Relaxed structures from a DFT study of these cases, among others:
- a bilayer of ZrSSe (Se-Zr-S from the bottom) on ZrSe2 in AbC AcB stacking; sites lettered from the bottom, anions in capitals, strained to a common lattice
- a bilayer of ZrSSe (Se-Zr-S from the bottom) on ZrSe2 in AbC BaC stacking; sites lettered from the bottom, anions in capitals, strained to a common lattice
- a bilayer of ZrSSe (Se-Zr-S from the bottom) on ZrSe2 midway between AbC AcB and AbC BaC stacking; sites lettered from the bottom, anions in capitals, strained to a common lattice
- a bilayer of ZrSSe (Se-Zr-S from the bottom) on ZrSe2 in AbC CbA stacking; sites lettered from the bottom, anions in capitals, strained to a common lattice
- a bilayer of ZrSSe (Se-Zr-S from the bottom) on ZrSe2 sliding from AbC AcB to AbC BaC stacking; sites lettered from the bottom, anions in capitals, strained to a common lattice
- a bilayer of ZrSSe (Se-Zr-S from the bottom) on ZrSe2 with its upper layer shifted 1/6 of the cell's long diagonal from AbC CbA stacking; sites lettered from the bottom, anions in capitals, strained to a common lattice
- a bilayer of ZrSSe (Se-Zr-S from the bottom) on ZrSe2 with its upper layer shifted 5/12 of the cell's long diagonal from AbC CbA stacking; sites lettered from the bottom, anions in capitals, strained to a common lattice
- a bilayer of ZrSSe (Se-Zr-S from the bottom) on ZrSe2 with its upper layer shifted 7/12 of the cell's long diagonal from AbC CbA stacking; sites lettered from the bottom, anions in capitals, strained to a common lattice

They can include metastable forms, forms that only their symmetry keeps from distorting, and reference structures, such as a clean host or a free molecule. Many lattices were held, and may come from another functional.

A free-standing sheet (1 S, 3 Se and 2 Zr atoms), relaxed in r2SCAN+rVV10:
6
Lattice="3.2573 -1.8806 0 3.2573 1.8806 0 0 0 24" pbc="T T F"
Se 0 0 7.077
Zr 2.172 0 8.66
Se 4.343 0 10.24
Se 4.343 0 13.941
Zr 2.172 0 15.548
S 0 0 16.923

A free-standing sheet (1 S, 3 Se and 2 Zr atoms), relaxed in r2SCAN+rVV10 with the layers' lateral shift held:
6
Lattice="3.2573 -1.8806 0 3.2573 1.8806 0 0 0 24" pbc="T T F"
Se 0.001 0 7.198
Zr 2.175 0 8.78
Se 4.339 0 10.361
Se 5.433 0 13.82
Zr 3.253 0 15.427
S 1.085 0 16.802

A free-standing sheet (1 S, 3 Se and 2 Zr atoms), relaxed in r2SCAN+rVV10:
6
Lattice="3.2573 -1.8806 0 3.2573 1.8806 0 0 0 24" pbc="T T F"
Se 0 0 7.345
Zr 2.172 0 8.928
Se 4.343 0 10.51
Se 0 0 13.671
Zr 4.343 0 15.28
S 2.172 0 16.654

A free-standing sheet (1 S, 3 Se and 2 Zr atoms), relaxed in r2SCAN+rVV10 with the layers' lateral shift held:
6
Lattice="3.2573 -1.8806 0 3.2573 1.8806 0 0 0 24" pbc="T T F"
Se 6.514 0 7.32
Zr 2.171 0 8.903
Se 4.344 0 10.485
Se 0.541 0 13.696
Zr 4.887 0 15.305
S 2.715 0 16.679

A free-standing sheet (1 S, 3 Se and 2 Zr atoms), relaxed in r2SCAN+rVV10 with the layers' lateral shift held:
6
Lattice="3.2573 -1.8806 0 3.2573 1.8806 0 0 0 24" pbc="T T F"
Se 0 0 7.299
Zr 2.172 0 8.882
Se 4.343 0 10.464
Se 1.086 0 13.717
Zr 5.429 0 15.326
S 3.257 0 16.7

A free-standing sheet (1 S, 3 Se and 2 Zr atoms), relaxed in r2SCAN+rVV10 with the layers' lateral shift held:
6
Lattice="3.2573 -1.8806 0 3.2573 1.8806 0 0 0 24" pbc="T T F"
Se 0.001 0 7.318
Zr 2.173 0 8.899
Se 4.341 0 10.482
Se 1.63 0 13.699
Zr 5.971 0 15.308
S 3.8 0 16.682

A free-standing sheet (1 S, 3 Se and 2 Zr atoms), relaxed in r2SCAN+rVV10:
6
Lattice="3.2573 -1.8806 0 3.2573 1.8806 0 0 0 24" pbc="T T F"
Se 0 0 7.342
Zr 2.172 0 8.924
Se 4.343 0 10.507
Se 2.172 0 13.674
Zr 0 0 15.283
S 4.343 0 16.657

A free-standing sheet (1 S, 3 Se and 2 Zr atoms), relaxed in r2SCAN+rVV10 with the layers' lateral shift held:
6
Lattice="3.2573 -1.8806 0 3.2573 1.8806 0 0 0 24" pbc="T T F"
Se 6.514 0 7.197
Zr 2.168 0 8.779
Se 4.347 0 10.36
Se 3.253 0 13.821
Zr 1.09 0 15.428
S 5.429 0 16.803

A free-standing sheet (1 S, 3 Se and 2 Zr atoms), relaxed in rev-vdW-DF2:
6
Lattice="3.2386 -1.8698 0 3.2386 1.8698 0 0 0 24" pbc="T T F"
Se 0 0 7.095
Zr 2.159 0 8.7
Se 4.318 0 10.302
Se 4.318 0 13.886
Zr 2.159 0 15.518
S 0 0 16.905

A free-standing sheet (1 S, 3 Se and 2 Zr atoms), relaxed in rev-vdW-DF2 with the layers' lateral shift held:
6
Lattice="3.2386 -1.8698 0 3.2386 1.8698 0 0 0 24" pbc="T T F"
Se 0.001 0 7.208
Zr 2.163 0 8.813
Se 4.314 0 10.416
Se 5.403 0 13.772
Zr 3.233 0 15.406
S 1.079 0 16.792

A free-standing sheet (1 S, 3 Se and 2 Zr atoms), relaxed in rev-vdW-DF2:
6
Lattice="3.2386 -1.8698 0 3.2386 1.8698 0 0 0 24" pbc="T T F"
Se 0 0 7.354
Zr 2.159 0 8.958
Se 4.318 0 10.563
Se 0 0 13.624
Zr 4.318 0 15.261
S 2.159 0 16.645

A free-standing sheet (1 S, 3 Se and 2 Zr atoms), relaxed in rev-vdW-DF2 with the layers' lateral shift held:
6
Lattice="3.2386 -1.8698 0 3.2386 1.8698 0 0 0 24" pbc="T T F"
Se -0.001 0 7.328
Zr 2.158 0 8.933
Se 4.319 0 10.538
Se 0.537 0 13.65
Zr 4.86 0 15.286
S 2.699 0 16.671

A free-standing sheet (1 S, 3 Se and 2 Zr atoms), relaxed in rev-vdW-DF2 with the layers' lateral shift held:
6
Lattice="3.2386 -1.8698 0 3.2386 1.8698 0 0 0 24" pbc="T T F"
Se 0 0 7.307
Zr 2.159 0 8.912
Se 4.318 0 10.517
Se 1.079 0 13.671
Zr 5.398 0 15.306
S 3.239 0 16.692

A free-standing sheet (1 S, 3 Se and 2 Zr atoms), relaxed in rev-vdW-DF2 with the layers' lateral shift held:
6
Lattice="3.2386 -1.8698 0 3.2386 1.8698 0 0 0 24" pbc="T T F"
Se 0 0 7.325
Zr 2.161 0 8.929
Se 4.316 0 10.534
Se 1.621 0 13.654
Zr 5.937 0 15.289
S 3.778 0 16.675

A free-standing sheet (1 S, 3 Se and 2 Zr atoms), relaxed in rev-vdW-DF2:
6
Lattice="3.2386 -1.8698 0 3.2386 1.8698 0 0 0 24" pbc="T T F"
Se 0 0 7.349
Zr 2.159 0 8.952
Se 4.318 0 10.558
Se 2.159 0 13.63
Zr 0 0 15.266
S 4.318 0 16.652

A free-standing sheet (1 S, 3 Se and 2 Zr atoms), relaxed in rev-vdW-DF2 with the layers' lateral shift held:
6
Lattice="3.2386 -1.8698 0 3.2386 1.8698 0 0 0 24" pbc="T T F"
Se 0 0 7.207
Zr 2.155 0 8.811
Se 4.323 0 10.415
Se 3.234 0 13.773
Zr 1.084 0 15.407
S 5.398 0 16.793

A free-standing sheet (1 S, 3 Se and 2 Zr atoms), relaxed in optB86b-vdW:
6
Lattice="3.2342 -1.8673 0 3.2342 1.8673 0 0 0 24" pbc="T T F"
Se 0 0 7.089
Zr 2.156 0 8.697
Se 4.312 0 10.301
Se 4.312 0 13.887
Zr 2.156 0 15.521
S 0 0 16.911

A free-standing sheet (1 S, 3 Se and 2 Zr atoms), relaxed in optB86b-vdW with the layers' lateral shift held:
6
Lattice="3.2342 -1.8673 0 3.2342 1.8673 0 0 0 24" pbc="T T F"
Se 0.001 0 7.201
Zr 2.16 0 8.808
Se 4.308 0 10.413
Se 5.396 0 13.774
Zr 3.229 0 15.409
S 1.078 0 16.798

A free-standing sheet (1 S, 3 Se and 2 Zr atoms), relaxed in optB86b-vdW:
6
Lattice="3.2342 -1.8673 0 3.2342 1.8673 0 0 0 24" pbc="T T F"
Se 0 0 7.347
Zr 2.156 0 8.954
Se 4.312 0 10.561
Se 0 0 13.626
Zr 4.312 0 15.265
S 2.156 0 16.652

A free-standing sheet (1 S, 3 Se and 2 Zr atoms), relaxed in optB86b-vdW with the layers' lateral shift held:
6
Lattice="3.2342 -1.8673 0 3.2342 1.8673 0 0 0 24" pbc="T T F"
Se 6.468 0 7.321
Zr 2.156 0 8.927
Se 4.314 0 10.534
Se 0.537 0 13.653
Zr 4.853 0 15.291
S 2.695 0 16.679

A free-standing sheet (1 S, 3 Se and 2 Zr atoms), relaxed in optB86b-vdW with the layers' lateral shift held:
6
Lattice="3.2342 -1.8673 0 3.2342 1.8673 0 0 0 24" pbc="T T F"
Se 0 0 7.3
Zr 2.156 0 8.907
Se 4.312 0 10.514
Se 1.078 0 13.674
Zr 5.391 0 15.311
S 3.234 0 16.7

A free-standing sheet (1 S, 3 Se and 2 Zr atoms), relaxed in optB86b-vdW with the layers' lateral shift held:
6
Lattice="3.2342 -1.8673 0 3.2342 1.8673 0 0 0 24" pbc="T T F"
Se 0 0 7.317
Zr 2.157 0 8.923
Se 4.311 0 10.531
Se 1.618 0 13.657
Zr 5.929 0 15.294
S 3.773 0 16.682

A free-standing sheet (1 S, 3 Se and 2 Zr atoms), relaxed in optB86b-vdW:
6
Lattice="3.2342 -1.8673 0 3.2342 1.8673 0 0 0 24" pbc="T T F"
Se 0 0 7.341
Zr 2.156 0 8.946
Se 4.312 0 10.555
Se 2.156 0 13.633
Zr 0 0 15.27
S 4.312 0 16.659

A free-standing sheet (1 S, 3 Se and 2 Zr atoms), relaxed in optB86b-vdW with the layers' lateral shift held:
6
Lattice="3.2342 -1.8673 0 3.2342 1.8673 0 0 0 24" pbc="T T F"
Se -0.001 0 7.2
Zr 2.152 0 8.807
Se 4.317 0 10.412
Se 3.229 0 13.775
Zr 1.083 0 15.41
S 5.391 0 16.8

A free-standing sheet (1 S, 3 Se and 2 Zr atoms), relaxed in LDA:
6
Lattice="3.189 -1.8412 0 3.189 1.8412 0 0 0 24" pbc="T T F"
Se 0 0 7.191
Zr 2.126 0 8.78
Se 4.252 0 10.366
Se 4.252 0 13.816
Zr 2.126 0 15.433
S 0 0 16.809

A free-standing sheet (1 S, 3 Se and 2 Zr atoms), relaxed in LDA with the layers' lateral shift held:
6
Lattice="3.189 -1.8412 0 3.189 1.8412 0 0 0 24" pbc="T T F"
Se 0 0 7.303
Zr 2.129 0 8.892
Se 4.249 0 10.48
Se 5.318 0 13.702
Zr 3.185 0 15.321
S 1.063 0 16.696

A free-standing sheet (1 S, 3 Se and 2 Zr atoms), relaxed in LDA:
6
Lattice="3.189 -1.8412 0 3.189 1.8412 0 0 0 24" pbc="T T F"
Se 0 0 7.453
Zr 2.126 0 9.041
Se 4.252 0 10.633
Se 0 0 13.549
Zr 4.252 0 15.173
S 2.126 0 16.546

A free-standing sheet (1 S, 3 Se and 2 Zr atoms), relaxed in LDA with the layers' lateral shift held:
6
Lattice="3.189 -1.8412 0 3.189 1.8412 0 0 0 24" pbc="T T F"
Se 6.377 0 7.429
Zr 2.126 0 9.017
Se 4.253 0 10.609
Se 0.529 0 13.573
Zr 4.786 0 15.197
S 2.657 0 16.57

A free-standing sheet (1 S, 3 Se and 2 Zr atoms), relaxed in LDA with the layers' lateral shift held:
6
Lattice="3.189 -1.8412 0 3.189 1.8412 0 0 0 24" pbc="T T F"
Se 0 0 7.408
Zr 2.127 0 8.996
Se 4.252 0 10.587
Se 1.062 0 13.595
Zr 5.316 0 15.217
S 3.189 0 16.591

A free-standing sheet (1 S, 3 Se and 2 Zr atoms), relaxed in LDA with the layers' lateral shift held:
6
Lattice="3.189 -1.8412 0 3.189 1.8412 0 0 0 24" pbc="T T F"
Se -0.001 0 7.425
Zr 2.128 0 9.012
Se 4.25 0 10.604
Se 1.595 0 13.578
Zr 5.846 0 15.201
S 3.72 0 16.575

A free-standing sheet (1 S, 3 Se and 2 Zr atoms), relaxed in LDA:
6
Lattice="3.189 -1.8412 0 3.189 1.8412 0 0 0 24" pbc="T T F"
Se 0 0 7.447
Zr 2.126 0 9.033
Se 4.252 0 10.627
Se 2.126 0 13.556
Zr 0 0 15.178
S 4.252 0 16.553

A free-standing sheet (1 S, 3 Se and 2 Zr atoms), relaxed in LDA with the layers' lateral shift held:
6
Lattice="3.189 -1.8412 0 3.189 1.8412 0 0 0 24" pbc="T T F"
Se 0 0 7.301
Zr 2.123 0 8.89
Se 4.255 0 10.478
Se 3.186 0 13.704
Zr 1.066 0 15.323
S 5.315 0 16.698

A free-standing sheet (1 S, 3 Se and 2 Zr atoms), relaxed in r2SCAN+rVV10 with the layers' lateral shift held:
6
Lattice="3.2573 -1.8806 0 3.2573 1.8806 0 0 0 24" pbc="T T F"
Se 3.257 1.878 7.26
Zr 2.172 -0.002 8.843
Se 4.343 0.004 10.424
Se 1.086 0.466 13.758
Zr 5.429 0.472 15.366
S 3.257 0.472 16.74
